Compound; Symmetry; System; Theory; Remark; Result
ordered Mg0.5Cd0.5O; R3m, No. 160; -; DFT (LDA); doubtful; "ε∞ (isotropic average) 4.693; mean long-wavelength refractive index 2.166"
Zr2TiPtSi4; Pm, No. 6; -; DFT (r2SCAN); -; calculated energy gap 0.00 eV
MnTiF6; Fm-3m, No. 225; -1% [111] uniaxial strain; PBEsol+DMFT; -; calculated energy gap 4.94 eV
Pt3Al; Fm-3m, No. 225; lattice parameters set to Cu3Al values; DFT (r2SCAN); without LO-TO splitting; top zone-centre optical mode 355 1/cm
TaCrSiC3; P3m1, No. 156; -; DFT-PBEsol; -; "vt (polycrystal) 3.246 km s⁻¹; θD from elastic constants 480.0 K"
LuMoO4Cl; P-1; -1% biaxial strain in the (001) plane; hybrid DFT (HSE06); -; calculated energy gap 4.21 eV
YZnPO; R-3m, No. 166; -; PET-MAD-S 1.6+D3(BJ) (machine-learned potential); without LO-TO splitting; top zone-centre optical mode 465 1/cm
Fe2CoGe; P4/mmm; +0.5% biaxial strain in the (100) plane; PET-OMat-S (machine-learned potential); -; frequency of the lowest Γ-point optical mode (negative values denote imaginary frequencies) 146.8 1/cm
GaAl2AsSb2; P3m1, No. 156; -; hybrid DFT (HSE06); doubtful: it includes the strain energy of another functional's geometry; ΔEf -0.33 eV atom⁻¹
TiRuAl2; F-43m; -1.2% biaxial strain in the (001) plane; PET-MAD-S 1.6 (machine-learned potential); -; atomic volume 14.3 Å3/atom
IrCu; I41/amd, No. 141; -; MS-B86bl; -; calculated energy gap 0.00 eV
KCdTlCl6; P312, No. 149; -; PET-MAD-S 1.6 (machine-learned potential); -; ΔEf -1.39 eV atom⁻¹